Computed values

crystal, space group, theory, elastic shear modulus [GPa], elastic modulus [GPa], Poisson coefficient, mass density [g/cm3], bulk modulus of elasticity [GPa], universal anisotropic index, measured
Y₃Al₄Si₂, "P6̄2m, #189", r²SCAN, 55.1, 137, 0.24, 4.01, 87.4, 0.30, -
CuAl, P21/m, r²SCAN, 66.9, 169, 0.27, 5.55, 118, 0.63, CuAl (body-centred orthorhombic): Young's modulus = 138 GPa; CuAl (body-centered orthorhombic): density = 5.13 g/cm³
CuAu2GeTe4, I-4, r2SCAN+rVV10, 16.5, 45.3, 0.38, 7.64, 61.5, 1.1, -
CaSiN₂, "Pna2₁, #33", r²SCAN, 71.3, 183, 0.29, 3.22, 128, 2.4, -
Rb4MgBr6, R-3c, r2SCAN+rVV10, 10.1, 25.2, 0.25, 3.66, 17.0, 0.13, -
β-NiAs₂, -, r²SCAN, 67.5, 172, 0.27, 7.10, 124, 1.0, "density = 7.091 g/cm³ (rammelsbergite, calculated from cell, X-ray)"
C₁₃H₁₂O₂, "P1̄, #2", r2SCAN+rVV10, 6.2, 16.1, 0.29, 1.38, 12.6, 1.6, -
NdRh₃Si₂, "P6/mmm, #191", r²SCAN, 106, 267, 0.26, 8.65, 184, 0.07, -